Computed values

Within PBEsol ΔSCF on HSE06 geometries, an added O atom (bonded to 1 Si at 1.62 Å and 2 Hf at 2.14 to 2.30 Å; 0.3 Å into the amorphous SiO2 from the interface) at interstitial O (charge -2; 0.3 Å into the amorphous SiO2 from the interface) in a stack of amorphous HfO2 on amorphous SiO2 (remark: atoms' shifts narrowly missed their lab check; one small model of the interface; includes a wider rearrangement of the stack; atoms move off their sites; includes this model's interface dipole) is found to have a ΔBE(O 1s) vs. the interior mean of defect-free amorphous HfO2 of 0.51 eV, an O 1s ΔBE (initial-state part, ref. mean BE inside a-HfO2 without the defect) of -0.21 eV and a ΔBE(O 1s), final-state component, w.r.t. avg. BE inside defect-free a-HfO2 of 0.72 eV.
An O atom (neighbours Ga at 1.90 Å (which has 4 O), Ga at 1.94 Å (3 O), Zn at 2.09 Å (4 O), In at 2.12 Å (6 O); 2.84 Å from the defect) at an O vacancy holding one H (charge -1; as H on metal; the missing O was bonded to 1 In, 1 Ga and 1 Zn; nearest metals In at 1.7 Å, Ga at 1.8 Å, Ga at 2.7 Å, Ga at 3.1 Å and In at 3.7 Å) in amorphous oxide with a metal composition of In:Ga:Zn = 3:2:1 was studied in HSE06 ΔSCF on r2SCAN geometries (remark: not checked against measurements; a learned potential made the glass; metals trap two of the electrons, and in HSE06 such forms are almost never as stable as charge +1; includes a lasting rearrangement of the glass; without the cell's charged background, about 0.2 eV higher per unit of positive charge), where its O 1s core-level binding energy shift relative to the O average in the defect-free film equals 0.77 eV.
Within LAK ΔSCF on r2SCAN geometries, an O atom (neighbours Ga at 1.88 Å (which has 4 O), Ga at 1.93 Å (4 O), In at 2.15 Å (5 O); 2.35 Å from the defect) at interstitial H (charge -1; as H on metal; nearest metals Ga at 1.6 Å, Ga at 1.8 Å, Ga at 2.9 Å, Ga at 3.1 Å and In at 3.2 Å) in amorphous In-Ga oxide (In:Ga = 1:2) (remark: not checked against measurements; a learned potential made the glass; usually not the lowest form at this charge; includes a lasting rearrangement of the glass; without the cell's charged background, about 0.2 eV higher per unit of positive charge) is found to have an O 1s core-level binding energy shift relative to the O average in the defect-free film of -0.32 eV.
Within LAK ΔSCF on r2SCAN geometries, the O atom (of those within 4 Å) whose 1s level changes most at interstitial H (charge -1) in amorphous indium gallium oxide with an atomic In:Ga ratio of 1:5 (remark: not checked against measurements; a learned potential made the glass; without the cell's charged background, about 0.2 eV higher per unit of positive charge; some sites include a lasting rearrangement of the glass; most sites probably have a lower form) is found to have a site-averaged O 1s CLS (32 sites, site BE minus mean O BE in the defect-free film) of -0.31 eV, an O 1s BE shift vs. the defect-free film's O mean (lowest of 32 sites) of -1.23 eV, an E_b(O 1s, highest of 32 sites) − E_b(O 1s, defect-free film mean) of 0.55 eV, a site-averaged O 1s CLS in 3-fold gallium coordination (14 sites, site BE minus mean O BE in the defect-free film) of -0.16 eV, an O 1s core-level binding energy shift relative to the O average in the defect-free film, averaged over the 3 sites bonded to 2 In and 1 Ga of -0.54 eV and an O 1s core-level binding energy shift relative to the O average in the defect-free film, averaged over the 8 sites bonded to 1 In and 2 Ga of -0.43 eV.
An O atom (bonded to 1 H at 0.99 Å, 1 Zn at 2.13 Å, 1 Hf at 2.20 Å and 1 In at 2.37 Å; bonded to the added H; 0.6 Å into the amorphous In3GaZn2O8 from the interface) at an O vacancy with added H (charge +3; 1.1 Å into the amorphous In3GaZn2O8 from the interface) in a stack of amorphous HfO2 film on amorphous In3GaZn2O8 was studied in r2SCAN ΔSCF on HSE06 geometries (remark: atoms' shifts narrowly missed their lab check; one small model of the interface; includes a wider rearrangement of the stack; atoms move off their sites; the passivant doesn't stay bonded at the defect), where its O 1s chemical shift relative to the same atom in the absence of the defect equals 1.82 eV.
Within PBEsol ΔSCF on r2SCAN+rVV10 geometries, a surface O atom (bonded to H and 2 La, and to Si of the adsorbate; donating an H bond to Cl; 0.3 Å above the adsorbate-free surface's top heavy atom; one of 2 alike) beside reacted SiH2Cl2 (split into SiH2 (on O) and 2 × Cl (on La)) on hydroxylated hexagonal La2O3(0001), with 10.0 OH per nm² (coverage 0.83 per nm²) (remark: its lab check passed, but had no case like this; one of several forms of this termination; the surface is metastable, as it has a lower form; the substrate's O line converged slowly; other products may be lower; a little less sure, as it converged slowly) is found to have an E_B(O 1s) − E_B(substrate O 1s) of 4.12 eV.
Within HSE06 ΔSCF, an O atom (bonded to 1 Al at 1.84 Å, 1 In at 2.11 Å and 1 Hf at 2.14 Å; bonded to the added Al; 1.4 Å into the amorphous In2O3 from the interface) at Al on In's site with added H (charge +1; 3.5 Å into the amorphous In2O3 from the interface) in a stack of amorphous HfO2 film on amorphous In2O3 (remark: atoms' shifts narrowly missed their lab check; one small model of the interface; includes a wider rearrangement of the stack) is found to have an O 1s chemical shift relative to the same atom in the absence of the defect of 0.79 eV.
Within PBEsol ΔSCF on HSE06 geometries, an O atom (bonded to 4 Al at 1.80 to 2.07 Å; 4.6 Å into the amorphous Al2O3 from the interface) in a stack of amorphous Al2O3 on amorphous InGa3Zn2O8 (remark: atoms' shifts narrowly missed their lab check; one small model of the interface) is found to have an O 1s BE shift (reference: mean peak position inside the amorphous Al2O3 film) of 0.44 eV, an initial-state contribution to the O 1s core-level shift relative to the mean line inside the amorphous Al2O3 of 0.43 eV and a final-state screening component of the O 1s XPS shift from the mean line in the bulk-like region of the amorphous Al2O3 of 0.01 eV.
Within PBEsol ΔSCF on HSE06 geometries, an O atom (bonded to 1 Si at 1.62 Å and 1 Hf at 2.06 Å with an angle of 137°; 2.1 Å from the defect's centre; 0.3 Å into the amorphous HfO2 from the SiO2/HfO2 interface nearest the channel's upper face) at an O vacancy (charge +2; 0.9 Å into the amorphous HfO2 from the SiO2/HfO2 interface nearest the channel's upper face) in a stack of HfO2-on-SiO2 dielectric stack on the (110) surface of silicon (remark: atoms' shifts narrowly missed their lab check; one small model of the interface; includes a wider rearrangement of the stack; a final state kept from drawing electrons into an empty level) is found to have an O 1s chemical shift relative to the same atom in the absence of the defect of 0.00 eV, an O 1s binding-energy shift excluding final-state screening, vs. the same atom with no defect of 0.09 eV and a contribution of final-state screening to the oxygen 1s XPS shift compared with the same atom without the defect of -0.09 eV.
Within HSE06 ΔSCF on r2SCAN geometries, an O atom (of a hydroxyl; neighbours Ga at 1.89 Å (which has 4 O), Ga at 1.97 Å (5 O); H at 0.984 Å; 0.98 Å from the defect) at interstitial H (charge +1; as a hydroxyl; nearest metals Ga at 2.3 Å, Ga at 2.4 Å, In at 2.8 Å, Ga at 2.9 Å and In at 3.0 Å) in amorphous oxide with a metal composition of In:Ga:Zn = 1:2:1 (remark: a learned potential made the glass; includes a lasting rearrangement of the glass; without the cell's charged background, about 0.2 eV higher per unit of positive charge) is found to have an O 1s core-level binding energy shift relative to the O average in the defect-free film of 2.08 eV.
Within r2SCAN ΔSCF on HSE06 geometries, an O atom (bonded to 2 Si at 1.59 to 1.71 Å with an angle of 144°; 3.0 Å from the defect's centre; 1.6 Å into the amorphous SiO2 from the interface) at a regular Si-Si bond with added N (charge -1; 1.0 Å into the Si from the interface) in a stack of (001) silicon with a nitrided SiO2 dielectric (remark: atoms' shifts narrowly missed their lab check; one small model of the interface) is found to have an O 1s chemical shift relative to the same atom in the absence of the defect of -1.61 eV.
Within PBEsol ΔSCF on r2SCAN geometries, a vacancy of Hf next to interstitial Li in monoclinic HfO2 in P21/c (charge -1, atom: O with 1 O at 1.49 Å, 1 Li at 2.09 Å and 1 Hf at 2.15 Å, 2.1 Å from the defect) (remark: such values missed their lab check) is found to have an oxygen 1s core-electron binding energy minus its value at the same site in the defect-free lattice of 1.48 eV and an O 1s binding energy minus its site-averaged value in the defect-free lattice of 1.24 eV.
Within HSE06 ΔSCF on HSE06+D3(BJ) geometries, an O atom (bonded to 2 Hf at 1.92 to 1.96 Å with an angle of 137°; 4.7 Å from the defect's centre; 6.6 Å into the amorphous HfO2 from the other interface) at an O vacancy (charge 0; 5.2 Å into the amorphous HfO2 from the interface) in a stack of amorphous HfO2 on monolayer WS2 (remark: atoms' shifts narrowly missed their lab check; one small model of the interface) is found to have an O 1s chemical shift relative to the same atom in the absence of the defect of -0.02 eV.
A Sc–O defect pair (Sc(Al)–O(N)) in wurtzite aluminum nitride in #186 (charge +1, atom: O with 3 Al at 1.91 to 1.93 Å and 1 Sc at 2.10 Å, part of the defect) was studied in PBEsol ΔSCF on r2SCAN geometries (remark: such values missed their lab check), where its O 1s BE shift referenced to the oxygen-on-nitrogen defect with charge +1 equals -0.24 eV.
Within r2SCAN ΔSCF on r2SCAN+rVV10 geometries, an O atom (in C5H13O2Si; bonded to C and Si, and to W of the surface; one of 2 alike) of reacted Si(nPr)(OMe)3 (split into C5H13O2Si (on W) and CH3O (on W)) on adsorbate-free W (110) facet (coverage 0.67 per nm²) (remark: not checked against measurements; other products may be lower) is found to have a core-level O 1s binding-energy shift (relative to O bonded to C and Si in gaseous Si(nPr)(OMe)3, after adding the adsorbate-free surface's work function) of -0.45 eV, an initial-state part of the O 1s shift (relative to O bonded to C and Si in gaseous Si(nPr)(OMe)3, after adding the adsorbate-free surface's work function) of 2.36 eV and a final-state (screening) part of the O 1s shift (relative to O bonded to C and Si in gaseous Si(nPr)(OMe)3, after adding the adsorbate-free surface's work function) of -2.81 eV.
An O atom (in C5H7CuO2; bonded to C and Cu) of the adsorbed product of the step Cu(acac)2 → Cu(acac)* + acac* on adsorbate-free Al (111) facet (coverage 0.91 per nm²) was studied in r2SCAN ΔSCF on r2SCAN+rVV10 geometries (remark: not checked against measurements; the product may have lower forms), where its shift in O 1s core ionisation energy (binding energy plus adsorbate-free surface work function) relative to oxygen attached to 2 H in H2O gas equals -4.24 eV, its oxygen 1s chemical shift (initial-state part, relative to oxygen bonded to 2 H in H2O vapour, after adding the work function of the surface without adsorbates) equals 0.78 eV and its final-state (FS) term of the O 1s CLS (ref. O bound to 2 H in H2O gas, adsorbate-free surface WF added) equals -5.02 eV.
Within PBEsol ΔSCF on r2SCAN geometries, an O atom (bonded to 3 Al at 1.74 to 1.79 Å; 4.7 Å into the amorphous Al2O3 from the electrode's outer plane) in a stack of TaN(001)/a-Al2O3/TaN(001) stack (remark: atoms' shifts narrowly missed their lab check; one small model of the interface; the stack has a lower, rebuilt form; the shift's zero is unsure by a few tenths of an eV) is found to have a ΔBE(O 1s) vs. the mean in amorphous Al2O3 at 3–5.5 Å from the metal of 0.36 eV, an initial-state contribution to the O 1s core-level shift relative to the mean line in the amorphous Al2O3 at 3 to 5.5 Å from the metal of 0.06 eV and a final-state term of ΔE_B(O 1s) relative to the mean line 3–5.5 Å from the metal in a-Al2O3 of 0.30 eV.
Ca on La's site next to Hf on Al's site in rhombohedral LaAlO3 in R-3c (charge 0, atom: O with 1 Al at 1.84 Å, 1 Hf at 2.00 Å, 1 Ca at 2.49 Å and 3 La at 2.75 to 3.07 Å, 2.0 Å from the defect) was studied in PBEsol ΔSCF on r2SCAN geometries (remark: such values missed their lab check), where its change in oxygen 1s binding energy from its perfect-crystal value equals 0.17 eV.
An O atom (neighbours Ga at 1.89 Å (which has 5 O), Ga at 1.98 Å (5 O), In at 2.12 Å (5 O)) in amorphous indium gallium oxide with an atomic In:Ga ratio of 2:1 (defect-free, quenched sample 6) was studied in LAK ΔSCF on r2SCAN geometries (remark: not checked against measurements; a learned potential made the glass), where its O 1s core-level binding energy shift relative to the O average in the defect-free film equals -0.01 eV.
Within PBEsol ΔSCF on HSE06 geometries, an O atom (bonded to 4 Ga at 1.93 to 2.07 Å; 4.6 Å from the defect's centre; 1.6 Å into the β-Ga2O3 from the interface) at an O vacancy (charge +2; 6.0 Å into the β-Ga2O3 from the interface) in a stack of amorphous Al2O3 on (-201) β-Ga2O3 (remark: atoms' shifts narrowly missed their lab check; one small model of the interface; the glass has partly ordered) is found to have an O 1s chemical shift relative to the same atom in the absence of the defect of 0.96 eV, an O 1s binding-energy shift excluding final-state screening, vs. the same atom with no defect of 1.00 eV and a contribution of final-state screening to the oxygen 1s XPS shift compared with the same atom without the defect of -0.04 eV.
Within HSE06 ΔSCF, an O atom (bonded to 1 H at 0.96 Å, 1 In at 2.23 Å and 2 Hf at 2.42 to 2.43 Å; bonded to the added H; 0.6 Å into the amorphous InGaZnO4 from the interface) at interstitial H (charge +1; 1.0 Å into the amorphous InGaZnO4 from the interface) in a stack of amorphous HfO2 film on amorphous InGaZnO4 (remark: atoms' shifts narrowly missed their lab check; one small model of the interface) is found to have an O 1s chemical shift relative to the same atom in the absence of the defect of 2.46 eV.
An O atom (bonded to 1 Zn at 1.93 Å and 2 Hf at 2.02 to 2.15 Å; 3.5 Å from the defect's centre; 1.9 Å into the amorphous HfO2 from the interface) at an O vacancy (charge 0; 1.1 Å into the amorphous HfO2 from the interface) in a stack of amorphous HfO2 on amorphous InGa3Zn2O8 was studied in r2SCAN ΔSCF on HSE06 geometries (remark: atoms' shifts narrowly missed their lab check; one small model of the interface), where its O 1s chemical shift relative to the same atom in the absence of the defect equals -0.10 eV.
An O atom (neighbours Ga at 1.89 Å (which has 5 O), Ga at 2.00 Å (5 O), Zn at 2.06 Å (5 O), Ga at 2.07 Å (5 O); 3.49 Å from the defect) at interstitial H (charge -1; as H on metal; nearest metals Ga at 1.6 Å, Ga at 2.7 Å, Ga at 3.2 Å, Ga at 3.2 Å and Zn at 3.4 Å) in amorphous gallium zinc oxide with an atomic Ga:Zn ratio of 5:1 was studied in r2SCAN ΔSCF (remark: not checked against measurements; a learned potential made the glass; usually not the lowest form at this charge; includes a lasting rearrangement of the glass; without the cell's charged background, about 0.2 eV higher per unit of positive charge), where its O 1s core-level binding energy shift relative to the O average in the defect-free film equals -0.73 eV.
Within r2SCAN ΔSCF on r2SCAN+rVV10 geometries, an O atom (bonded to C, and to 3 Ta of the surface) of intact adsorbed acetic acid on bare Ta(110) (coverage 0.81 per nm²) (remark: not checked against measurements; at best metastable, as a reacted form is lower) is found to have a BE(O 1s) + Φ(adsorbate-free surface) − BE(O 1s, O bonded to C in AcOH gas) of -1.17 eV, an O 1s BE shift, initial-state part (adsorbate-free surface WF added, reference: O bonded to C in gas-phase AcOH) of 2.84 eV and an O 1s BE shift due to final-state effects, referenced to O bound to C in AcOH vapor (WF of the adsorbate-free surface added to the BE) of -4.01 eV.
An O atom (bonded to 1 Ga at 1.97 Å and 2 Hf at 2.05 to 2.11 Å; 2.3 Å from the defect's centre; 1.0 Å into the amorphous HfO2 from the interface at the Ga face (0001) of GaN) at an O vacancy (charge +2; 2.5 Å into the amorphous HfO2 from the interface at the Ga face (0001) of GaN) in a stack of HfO2/GaN(0001) interface was studied in HSE06 ΔSCF (remark: atoms' shifts narrowly missed their lab check; one small model of the interface), where its ΔBE(O 1s) vs. the interior mean of defect-free amorphous HfO2 equals 0.85 eV.
Within PBEsol ΔSCF on r2SCAN geometries, Al on Ge's site next to Sb on Ge's site in rutile GeO2 in P42/mnm (charge 0, atom: O with 1 Ge at 1.89 Å, 1 Al at 1.90 Å and 1 Sb at 1.93 Å, 1.9 Å from the defect) (remark: such values missed their lab check) is found to have a change in oxygen 1s binding energy from its perfect-crystal value of -0.01 eV.
An O atom (of a hydroxyl; neighbours Zn at 2.07 Å (which has 3 O), In at 2.24 Å (6 O), Zn at 2.25 Å (5 O); H at 0.966 Å; 0.97 Å from the defect) at interstitial H (charge -1; as a hydroxyl; nearest metals Zn at 2.6 Å, Zn at 2.7 Å, In at 2.7 Å, Ga at 3.0 Å and Zn at 3.2 Å) in amorphous oxide with a metal composition of In:Ga:Zn = 2:1:2 was studied in LAK ΔSCF on r2SCAN geometries (remark: a learned potential made the glass; it may ionize in a larger cell; metals trap two of the electrons, and in HSE06 such forms are almost never as stable as charge +1; includes a lasting rearrangement of the glass; without the cell's charged background, about 0.2 eV higher per unit of positive charge), where its O 1s core-level binding energy shift relative to the O average in the defect-free film equals 1.45 eV.
An O atom (neighbours In at 2.22 Å (which has 5 O), In at 2.24 Å (5 O), Ga at 2.24 Å (5 O), In at 2.30 Å (5 O); 2.42 Å from the defect) at an O vacancy (charge +2; the missing O was bonded to 2 In and 1 Ga; nearest metals In at 1.9 Å, In at 2.3 Å, Ga at 2.6 Å, Ga at 3.1 Å and In at 3.2 Å) in amorphous indium gallium oxide with an atomic In:Ga ratio of 1:1 was studied in LAK ΔSCF on r2SCAN geometries (remark: not checked against measurements; a learned potential made the glass; without the cell's charged background, about 0.2 eV higher per unit of positive charge), where its O 1s core-level binding energy shift relative to the O average in the defect-free film equals 0.01 eV.
An O atom (bonded to 2 Si at 1.65 to 1.66 Å with an angle of 147°; 2.5 Å from the defect's centre; 1.2 Å into the amorphous SiO2 from the interface) at a Si dangling bond (backed by two Si and one Ge, a model of the Pb1 centre) with added OH (charge 0; 0.2 Å into the amorphous SiO2 from the interface) in a stack of SiO2/Si0.75Ge0.25(001) stack with the Si0.75Ge0.25 coherently strained to silicon was studied in PBEsol ΔSCF on HSE06 geometries (remark: atoms' shifts narrowly missed their lab check; one small model of the interface; the alloy is an ordered stand-in), where its O 1s chemical shift relative to the same atom in the absence of the defect equals 0.38 eV, its O 1s binding-energy shift excluding final-state screening, vs. the same atom with no defect equals 0.42 eV and its contribution of final-state screening to the oxygen 1s XPS shift compared with the same atom without the defect equals -0.04 eV.
An O atom (neighbours Zn at 2.06 Å (which has 4 O), In at 2.17 Å (5 O), In at 2.18 Å (6 O), In at 2.18 Å (5 O); 3.25 Å from the defect) at an O vacancy (charge 0; the missing O was bonded to 3 In and 1 Zn; nearest metals In at 1.6 Å, Zn at 1.8 Å, In at 2.0 Å, In at 2.9 Å and In at 3.7 Å) in amorphous In-Zn oxide (In:Zn = 2:1) was studied in r2SCAN ΔSCF (remark: not checked against measurements; a learned potential made the glass; includes a lasting rearrangement of the glass), where its O 1s core-level binding energy shift relative to the O average in the defect-free film equals 0.04 eV.
Within r2SCAN ΔSCF on r2SCAN+rVV10 geometries, an O atom (bonded to H and Si, and to Mo of the surface) of intact adsorbed SiMe3(OH) on bare Mo(110) (coverage 0.89 per nm²) (remark: not checked against measurements) is found to have a core-level O 1s binding-energy shift (relative to O bonded to H and Si in gaseous SiMe3(OH), after adding the adsorbate-free surface's work function) of -0.72 eV, an initial-state part of the O 1s shift (relative to O bonded to H and Si in gaseous SiMe3(OH), after adding the adsorbate-free surface's work function) of 2.39 eV and a final-state (screening) part of the O 1s shift (relative to O bonded to H and Si in gaseous SiMe3(OH), after adding the adsorbate-free surface's work function) of -3.11 eV.
The O atom (of those within 4 Å) whose 1s level changes most at an O vacancy holding one H (charge -1; with two electrons trapped on metals) in amorphous In-Ga-Zn oxide (In:Ga:Zn = 1:1:2) was studied in HSE06 ΔSCF on r2SCAN geometries (remark: not checked against measurements; a learned potential made the glass; without the cell's charged background, about 0.2 eV higher per unit of positive charge; most sites may ionize in a larger cell; some sites include a lasting rearrangement of the glass; most sites are probably less stable than at charge +1), where its O 1s core-level binding energy shift relative to the O average in the defect-free film, averaged over the 3 sites bonded to 1 In and 3 Zn equals -0.44 eV and its site-averaged O 1s CLS in 3-fold zinc coordination (4 sites, site BE minus mean O BE in the defect-free film) equals -1.16 eV.